DFT results

## Sc2ZrGe3(301) surface in No. 63
r2SCAN results
surface energy: 1.2 J/m²

## C49 zirconium disilicide(151) surface
r2SCAN results
surface energy: 1.6 J/m²

## Pt2CoAl(101) surface in No. 123
r2SCAN results
surface energy: 2.0 J/m²

## Zr3Nb2Ga3B(21-30) surface in No. 193
r2SCAN results
surface energy: 2.0 J/m²

## Er4Mg7Ge6(100) surface in No. 12, alternative termination
r2SCAN results
surface energy: 0.9 J/m²

## CdCl2 in P-3m1, (01-13) surface
r2SCAN+rVV10 results
surface energy: 0.2 J/m²

## Zr2IrAl3(10-14) surface in No. 166
r2SCAN results
surface energy: 2.1 J/m²

## Y3NiAl3TiO12(110) surface in No. 206
r2SCAN results
surface energy: 1.7 J/m²

## BaSb2Te4(101) surface in No. 12
r2SCAN+rVV10 results
surface energy: 0.3 J/m²

## TaZnGa2(112) surface in No. 119
r2SCAN results
surface energy: 1.6 J/m²

## LiAl2TaW2N6(001) surface in No. 20
r2SCAN results
surface energy: 2.7 J/m²

## Ca3Al2Hf2SiO12(110) surface in No. 142
r2SCAN results
surface energy: 1.7 J/m²